First-principles data

With r²SCAN+U, we obtain for LiMnF4·H2O (Pnma) a conduction-band effective mass of 4.30 m_e. With DFT-HSE06, we obtain for GdMo2O8Tl (P-3m1) a calculated direct gap Eg^dir of 4.99 eV and a bandgap calculated with spin–orbit coupling (SOC) of 4.95 eV.